We ran r2SCAN meta-GGA on S2Se2Te3Zn7 (C2/m) and found that its density is 6.178 g/cm³, its mean distance to the nearest neighbour is 2.577 Å, its lattice constant a is 17.25 Å, its lattice constant b is 3.753 Å, its lattice constant c is 9.610 Å and its β of the conventional cell is 113.4 °.
When NbSSe (R3m) is calculated with rVV10, the density is 5.257 g/cm³, the mean distance to the nearest neighbour is 2.548 Å, the lattice constant a is 3.441 Å, the lattice constant c is 37.69 Å and the mean distance from the Nb site to its 6 nearest neighbours is 2.572 Å.
We ran r2SCAN meta-GGA on Al3Cu3Rh (R3m) and found that its density is 6.670 g/cm³, its mean distance to the nearest neighbour is 2.565 Å, its lattice constant a is 2.756 Å, its lattice constant c is 42.52 Å and its mean distance from the Rh site to its 12 nearest neighbours is 2.663 Å.
We ran HSE06 hybrid DFT on Al4Se3Te3 (Cm) and found that its density is 3.954 g/cm³, its mean distance to the nearest neighbour is 2.473 Å, its lattice constant a is 13.06 Å, its lattice constant b is 7.423 Å, its lattice constant c is 7.420 Å and its β of the conventional cell is 121.8 °.
We ran r2SCAN meta-GGA on Co2C (Pbcn) and found that its density is 8.119 g/cm³, its mean distance to the nearest neighbour is 1.868 Å, its lattice constant a is 4.301 Å, its lattice constant b is 5.208 Å, its lattice constant c is 4.744 Å and its mean distance from the C site to its 6 nearest neighbours is 1.885 Å. In experiments on Co2C (Pbcn), the density is 7.76 g/cm³.
We ran r2SCAN meta-GGA on Hg5Pb3S7Se (P3m1) and found that its density is 6.732 g/cm³, its mean distance to the nearest neighbour is 2.647 Å, its lattice constant a is 4.252 Å, its lattice constant c is 30.36 Å and its mean distance from the Pb site to its 4 nearest neighbours is 2.858 Å.
We ran r2SCAN meta-GGA on InAlPBi (P3m1) and found that its density is 5.578 g/cm³, its mean distance to the nearest neighbour is 2.592 Å, its lattice constant a is 4.259 Å, its lattice constant c is 7.234 Å and its mean distance from the Bi site to its 4 nearest neighbours is 2.782 Å.
When LiS (Fm-3m) is calculated with r2SCAN meta-GGA, the density is 2.075 g/cm³, the mean distance to the nearest neighbour is 2.499 Å, the lattice constant a is 4.998 Å and the shortest distance from Li to another atom is 2.499 Å.
We ran r2SCAN meta-GGA on Co2Sc2Ta (Cmmm) and found that its density is 7.560 g/cm³, its mean distance to the nearest neighbour is 2.641 Å, its lattice constant a is 3.059 Å, its lattice constant b is 18.91 Å, its lattice constant c is 2.953 Å and its mean distance from the Co site to its 13 nearest neighbours is 2.782 Å.
We ran r2SCAN meta-GGA on AlRu5W4 (P4/mmm) and found that its density is 14.52 g/cm³, its mean distance to the nearest neighbour is 2.670 Å, its lattice constant a is 2.862 Å, its lattice constant c is 17.70 Å and its mean distance from the W site to its first shell of neighbours is 2.832 Å.
We ran DFT (PBEsol) on CoNi2Zn (P4/mmm) and found that its density is 9.131 g/cm³, its mean distance to the nearest neighbour is 2.489 Å, its lattice constant a is 3.547 Å, its lattice constant c is 3.494 Å and its mean distance from the Zn site to its 12 nearest neighbours is 2.496 Å.
When MoW6 (C2/m) is calculated with r2SCAN meta-GGA, the density is 17.85 g/cm³, the mean distance to the nearest neighbour is 2.744 Å, the lattice constant a is 18.22 Å, the lattice constant b is 4.481 Å, the lattice constant c is 2.747 Å and the β of the conventional cell is 95.79 °.